* Pt4 Rh1 Ta5 [No. 123]: r2SCAN formation energy -0.65 eV per atom
* Al1 Nb1 O4 [No. 12]: r2SCAN electrons per atom (filled shells, Al 3p) 0.6, band centre from the valence band top (filled shells, Al 3p) -4.10 eV, electrons per atom (filled shells, Nb 4d) 2.5, band centre from the valence band top (filled shells, Nb 4d) -3.99 eV, electrons per atom (filled shells, O 2p) 4.9, band centre from the valence band top (filled shells, O 2p) -2.77 eV
* LaNb2Ni9 [R-3m]: r2SCAN mean Bader charge (La) 1.35 e, mean Bader charge (Nb) 1.07 e, mean Bader charge (Ni) -0.39 e
* AgCuBr4 [C2/c]: r2SCAN+rVV10 energy above hull 11 meV/atom, cohesive energy 2.56 eV/atom, density 5.05 g/cm³
* Li4 S8 Sc1 Y3 [No. 166]: r2SCAN field gradient Vzz (Y) 1.49 ×10²¹ V/m², field gradient's asymmetry (Y) 0.08, field gradient Vzz (Sc) 0.055 ×10²¹ V/m², field gradient's asymmetry (Sc) 0.00, quadrupole coupling size (Sc) 0.294 MHz, highest NQR line (Sc) 0.063 MHz
* Cl18 Lu1 Nb6 [No. 148]: r2SCAN+rVV10 mean Bader basin volume (Lu) 13.3 Å³, mean Bader basin volume (Nb) 13.6 Å³, mean Bader basin volume (Cl) 27.2 Å³
* F8 Ge2 Hf1 [No. 12]: r2SCAN+rVV10 (remark: elastically unstable) elastic constant (C44) 1.2 GPa, elastic constant (C55) 12.6 GPa, elastic constant (C66) 2.3 GPa, elastic constant (C15) 0.8 GPa, elastic constant (C25) 5.4 GPa, elastic constant (C35) 1.0 GPa
* Al1 Cr1 Li2 O4 [No. 10]: r2SCAN+U calculated least direct gap 3.94 eV
* AgHgSI [Pmma]: r2SCAN+rVV10 hole mass (along b) 0.86 m_e, hole mass (along a) 1.6 m_e, hole mass (along c) 4.9 m_e
* Ag2 Hg1 Se3 Si1 Te1 [No. 8]: GW (G₀W₀@HSE06) calculated least direct gap 1.13 eV, quasiparticle weight at valence top 0.78, quasiparticle weight at conduction bottom 0.80, calculated band gap with spin-orbit coupling 1.09 eV, calculated least direct gap with spin-orbit coupling 1.09 eV
* KCuP3O9 [P1]: r2SCAN+U electrons per atom (filled shells, K 3p) 6.0, band centre from the valence band top (filled shells, K 3p) -11.13 eV, electrons per atom (filled shells, Cu 3d) 9.1, band centre from the valence band top (filled shells, Cu 3d) -3.16 eV, electrons per atom (filled shells, P 3p) 1.1, band centre from the valence band top (filled shells, P 3p) -6.11 eV
* LaIrAl [Pnma]: r2SCAN (remark: metallic, and in good metals electrons carry most of the heat) bulk over shear modulus 2.24, longitudinal sound speed 3.99 km/s, transverse sound speed 2.11 km/s, mean sound speed 2.36 km/s, Debye temperature 255 K, minimum lattice thermal conductivity 0.60 W/(m K)